DFT results

## rock-salt AlN co-doped with 25 at.% Mg and 12.5 at.% V (cation basis), zero external stress, random alloy modelled by one Al30Mg12V6N48 SQS
DFT-PBEsol results
remark: the same calculation in r2SCAN+rVV10 missed its lab check
relative energy with respect to the wurtzite phase: 51.3 meV per formula unit

## interstitial oxygen close to the interface between Al2O3 and GaN(0001), 2.2 Å into the GaN from interface 1, the Ga face, (0001), of GaN against Al2O3, bonded to 4 Ga at charge +2, bonded to 3 Ga at charge -2
hybrid DFT (HSE06) results
remark: one site in one model; the defect moves or rebonds away from this site
net spin magnetic moment in charge state +2: 2 μB
nearest-neighbor distance of the O atom, to Ga, charge state +2: 1.995 Å
IAO atomic charge of O for the defect in charge state +2: -0.70 e
largest local magnetic moment by Hirshfeld analysis, on N, charge state +2: 0.74 μB

## amorphous InGaZnO4 quenched at 270 K/ps, O atom (neighbours Ga at 1.90 Å (which has 5 O), Ga at 2.04 Å (5 O), In at 2.12 Å (6 O), In at 2.30 Å (6 O)), quenched structure 7, no defects, broadening of 1 eV, energy axis shifted so the ZnO peak matches experiment
LAK with a full core hole on r2SCAN geometries results
remark: such values missed their lab check; a learned potential made the glass
E_onset (O K-edge, σ = 0.25 Mb): 532.27 eV
absorption-weighted mean photon energy ⟨E⟩ at the O K edge from 528 to 548 eV: 538.90 eV
E_peak (O K-edge XAS, peak 1 of 2): 534.2 eV
hν at the 2nd of 2 O K-edge absorption maxima: 540.9 eV

## CCHCH2CHCCHCO on Pt(111)
rev-vdW-DF2 results
d_min(C–Pt), adsorbate C to surface Pt: 1.97 Å
longest C-C bond length in the adsorbate: 1.53 Å
C–O bond length in the adsorbate: 1.20 Å

## amorphous gallium zinc oxide with an atomic Ga:Zn ratio of 1:5, O atom (bonded to 1 Ga and 2 Zn; to 1 Ga and 3 Zn without the defect; 2.91 Å from the defect) at an O vacancy (charge +2; the missing O was bonded to 4 Zn; nearest metals Zn at 1.9 Å, Zn at 2.0 Å, Zn at 2.3 Å, Zn at 2.4 Å and Ga at 2.9 Å)
LAK on r2SCAN geometries results
remark: such values missed their lab check; a learned potential made the glass
C_Q (e²qQ/h) of ¹⁷O: 4.43 MHz

## first transition state of Ge-O bond scission in Ge(OH)3-OGe(OH)3 (cluster model of GeO2) by acid hydrolysis with H3O⁺ in water, 4 further explicit waters, etchant at 1 mol/L, associative path; at this point: Ge-O forms
B3LYP-D4/C-PCM results
internuclear distance of the scissile Ge–O bond to the leaving group: 1.780 Å
imaginary frequency magnitude: 75 cm^-1
forming Ge–O bond distance: 2.498 Å
forming bond–leaving group bond angle: 80 °

## Si vacancy near the interface between SiO2 and relaxed Si0.75Ge0.25(001), 1.2 Å into the Si0.75Ge0.25 from interface 1, at a site bonded to 1 Ge + 1 O + 2 Si, Fermi level at the VBM of Si0.75Ge0.25, against Si
hybrid DFT (HSE06) results
remark: one site in one model; includes a wider rearrangement of the stack; the carrier is trapped on other atoms nearby; its rebonding leaves an atom further out short of a bond; not checked against measurements
defect formation energy in charge state +1: 2.66 eV

## cubic ZrN in No. 225, uniaxial tension along [111] superimposed on a constant hydrostatic pressure of 4 GPa, other stress components relaxed, stress and strain relative to the hydrostatic state
DFT (r2SCAN) results
remark: past the first instability in r2SCAN
transverse strain perpendicular to the loading direction and to [1-10] at 22.5% tensile strain: -4.1 %
transverse strain perpendicular to the loading direction and to [1-10] at 25% tensile strain: -4.3 %
transverse strain perpendicular to the loading direction and to [1-10] at 27.5% tensile strain: -4.4 %
transverse strain perpendicular to the loading direction and to [1-10] at 30% tensile strain: -4.5 %
transverse strain perpendicular to the loading direction and to [1-10] at 32.5% tensile strain: -4.6 %
transverse strain perpendicular to the loading direction and to [1-10] at 35% tensile strain: -4.7 %

## NbBr5 adsorbed on a silicon-terminated NbSi2(10-12) slab precovered with 7.8 chlorine atoms per nm², simulation cell of 1.53 nm² in the surface plane
RPBE//rev-vdW-DF2 results
remark: the same calculation in rev-vdW-DF2 missed its lab check on clean surfaces; the surface itself rearranges; an adsorbed state may be short-lived; it may split as it lands; the layer has a lower arrangement that the search missed; it binds differently on the clean surface
ΔΔE_ads vs. clean surface (positive = weaker binding): 1.40 eV

## interstitial O near the interface of SiO2 on the polar faces of 4H-SiC (model 3), 5.6 Å into the 4H-SiC from interface 1, the Si face, (0001), of 4H-SiC against SiO2, bonded to 1 C + 2 Si at charge +2, bonded to 4 Si at charge -2
DFT (r2SCAN) results
remark: one site in one model; a metastable level in HSE06; a charge may be bound only by the small cell; its depth differs with its charge; the same calculation in HSE06 missed its lab check
ε(-1/-2) − E_VBM, 4H-SiC: 1.30 eV

## amorphous indium gallium oxide with an atomic In:Ga ratio of 1:2, O atom (neighbours Ga at 1.87 Å (which has 4 O), Ga at 1.88 Å (4 O), Ga at 1.97 Å (4 O)), quenched sample no. 8, free of defects
r2SCAN ΔSCF results
remark: not checked against measurements; a learned potential made the glass
O 1s binding energy relative to the average for oxygen in the defect-free film: 1.00 eV

## second intermediate along the pathway by which HF breaks the Si–O bond of Si(OSiH3)2(OH)-OH (a cluster representing SiO2) in water, 3 further explicit waters, etchant at 1 mol/L, associative path; at this point: adduct
B3LYP-D4/C-PCM results
internuclear distance of the scissile Si–O bond to the leaving group: 1.675 Å
angle of the new bond relative to the bond to the leaving group: 92 °

## Pt on W's site in amorphous W64B20N16, mean over sites
DFT (r2SCAN) results
remark: a learned potential made the glass
atoms-in-molecules (AIM) charge on Pt: -0.82 e
Bader atomic volume of Pt: 17.3 Å3
m_Pt: 0 μB
shortest Pt–X distance (X = any atom): 2.27 Å

## α-cristobalite SiO2(101) slab with single (Q3) silanols at a coverage of 4.9 nm⁻², C atom (in a molecule with no bond to the surface; bonded to 2 H, N and C; one of 2 alike) of intact adsorbed ethylenediamine, 0.61 nm⁻² coverage
PBEsol ΔSCF on r2SCAN+rVV10 geometries results
remark: not checked against measurements
core-level C 1s binding-energy shift (relative to C bonded to 2 H, N and C in gaseous ethylenediamine): 0.51 eV

## porous organosilicate glass (SiCOH) with a CH3:Si ratio of 2:3 (Si27C18O45H54 model), reaction Si-CH3 + HBr → Si-Br + CH4 of one molecule with one Si-CH3 bond, transition-state structure for one Si–C bond (initially 1.84 Å) chosen for its low-lying TS, where the attacked Si has 3 O and 1 C neighbors and the leaving C has 3 H and 1 Si, at 111°, 111° and 111° to the bond
r2SCAN+rVV10 results
remark: the glass is a bond-switching model
Bader charge on the attacked Si atom: 3.15 e
partial charge (Bader) on the leaving C: -0.32 e
Bader effective charge of the Br atom originating from the molecule: -0.70 e
Bader effective charge of the H atom that undergoes transfer: -0.03 e

## hydrogen diffusion in bulk face-centered cubic iridium
RPBE results
remark: the same calculation in r2SCAN missed its lab check
excess energy of H on a substitutional site over the most favorable H configuration there: 0.70 eV
energy penalty for interstitial occupancy by H relative to its most stable state there: 0.00 eV

## hexagonal Zr in No. 194, boron in an interstitial position, energetically preferred site, B with 6 neighboring Zr
DFT (r2SCAN) results
B LVM energy (lowest of 3 modes, fixed host): 65 meV
B vibrational energy ħω (middle of three modes, frozen host lattice): 65 meV
ħω_max of the three B modes (fixed host): 66 meV

## IrCl(CO)2 + N2O → IrOCl(CO)2 + N2 (O transfer, gas phase)
PW6B95-D3(BJ)//ωB97X-D3(BJ) results
remark: the same calculation in ωB97M-V missed its lab check on activation energies; part of the path wasn't followed, so the barrier may be higher; strong spin-orbit coupling is left out; a far lower saddle may exist
enthalpy of the singlet transition state relative to the separated reactants at 298 K: 97.1 kJ mol⁻¹

## HfZrO4 in No. 7, lanthanum replacing zirconium next to hydrogen in an interstitial position, polar orthorhombic phase, Hf and Zr in alternate (001) planes, charge -1, spin 1/2, about C1 symmetry, nucleus: La with 8 O at 2.21 to 2.93 Å and 1 H at 2.94 Å, part of the defect, 4.03 Å from the atom with the most spin
r2SCAN on HSE06 geometries results
remark: this charge is never the stable one
atomic spin population (Voronoi partitioning): 0.002 electrons

## gas-phase dissociation SeMe(OtBu) → Se(OtBu) + CH3
B2GP-PLYP-D3(BJ)//ωB97X-D3(BJ) results
remark: not checked against measurements
ΔE_diss(0 K): 2.42 eV

## 4H-SiC, silicon-on-carbon antisite defect next to fluorine in an interstitial position, at the h site of C, total magnetic moment 1 μ_B for q = 0 and 0 μ_B for q = -1
HISS results
remark: one charge is never the lowest (negative U); such values missed their lab check
emission FWHM at 0 K for electron capture in charge state 0: 0.48 eV
photoluminescence linewidth at 0 K for recombination of a valence-band hole with the defect in charge state -1: 0.41 eV

## cubic RhAl in No. 221, potassium diffusing by the vacancy mechanism, on the Al sublattice, in a pair with one Al vacancy
PBEsol on r2SCAN geometries results
remark: not checked against measurements; an upper bound; activation energies built on it missed their lab check
3D migration barrier: 1.94 eV
E_saddle,max (solute hops) − E_min (solute–vacancy pair): 0.60 eV

## amorphous indium zinc oxide with an atomic In:Zn ratio of 1:5, O atom (bonded to 1 In and 3 Zn; 3.29 Å from the defect) at an O vacancy (charge 0; the missing O was bonded to 1 In and 3 Zn; nearest metals Zn at 1.7 Å, Zn at 1.7 Å, Zn at 1.7 Å, In at 2.5 Å and In at 3.4 Å)
LAK on r2SCAN geometries results
remark: such values missed their lab check; a learned potential made the glass
C_Q (e²qQ/h) of ¹⁷O: 2.34 MHz

## orthorhombic PdSi in No. 62, free-standing (100) slab, 1.12 nm thick,, 16 atomic planes, both surfaces ending in Si 0.97 Å above the adjacent Pd plane as cut
PBEsol on rescaled r2SCAN geometries results
remark: not checked against measurements
energy per atom relative to the bulk crystal at 0 K: 0.295 eV per atom
excess energy per unit nominal surface area at 0 K: 1.80 J/m2